Simulation summary

iridium (Ir) [Fm-3m, cubic], decohesion at a (111) layer of vanadium atoms substituting for iridium, V coverage 3.91 atoms nm⁻² or 1 per 4 primitive 1×1 cells, no net cell charge, cleavage through a 2.22 Å interlayer gap, V on the relaxed free surface after separation by r²SCAN -> net Bader charge of vanadium 1.32 e, minimum V-Ir distance 2.614 Å, height h_V above the highest host surface atom -0.04 Å, magnetic moment on the V atom 0.81 Bohr magnetons
dinickel silicide (Ni2Si) [Pnma, orthorhombic], vanadium interstitial migration, lattice constants ordered as b < a < c by r²SCAN -> Bader charge of V in the lowest-energy configuration 1.10 e, magnetic moment of the vanadium atom in the minimum-energy configuration 1.50 Bohr magnetons, defect relaxation volume in the ground state 22.5 Å³, closest V-Si contact in the lowest-energy structure 2.46 Å, closest V-Ni contact in the lowest-energy structure 2.59 Å
Al3Ru2 [I4/mmm, tetragonal], vanadium diffusing by the vacancy mechanism, Al-site substitutional–vacancy pair, vacancy also on the Al site by r²SCAN -> Bader charge of V in the lowest-energy configuration 0.99 e, magnetic moment of the vanadium atom in the minimum-energy configuration 0 Bohr magnetons, defect relaxation volume in the ground state -6.0 Å³, closest V-Ru contact in the lowest-energy structure 2.38 Å, closest V-Al contact in the lowest-energy structure 2.71 Å
nickel monosilicide (NiSi) [Pnma, orthorhombic], added V atom, kick-out configuration on an Ni site by r²SCAN -> net Bader charge of vanadium 0.92 e, magnetic moment on the V atom 0.86 Bohr magnetons, relaxation volume 17.9 Å³, minimum V-Si distance 2.39 Å, minimum V-Ni distance 2.47 Å
niobium disilicide (NbSi2) [P6222, hexagonal], vanadium interstitial migration by r²SCAN -> Bader charge of V in the lowest-energy configuration 0.16 e, magnetic moment of the vanadium atom in the minimum-energy configuration 0 Bohr magnetons, defect relaxation volume in the ground state 19.5 Å³, closest V-Si contact in the lowest-energy structure 2.19 Å, closest V-Nb contact in the lowest-energy structure 2.55 Å
substitutional V on the Ru site in amorphous Ru46W28N26, mean value over the sites sampled by r²SCAN (remark: a learned potential made the glass) -> V Bader charge 1.23 e, QTAIM atomic volume of V 9.2 Å³, magnetic moment on V 0 Bohr magnetons, shortest V–X distance (X = any atom) 1.93 Å
V on Zr's site in amorphous Zr41Si11N48, mean over sites by r²SCAN (remark: a learned potential made the glass) -> V Bader charge 1.58 e, QTAIM atomic volume of V 9.8 Å³, magnetic moment on V 1.50 Bohr magnetons, shortest V–X distance (X = any atom) 1.94 Å
Ni2Al3 [P-3m1], V on Al's site, the lowest of the inequivalent sites by r²SCAN -> net Bader charge of vanadium 1.07 e, magnetic moment on the V atom 1.11 Bohr magnetons, relaxation volume 1.1 Å³, minimum V-Ni distance 2.41 Å, minimum V-Al distance 2.88 Å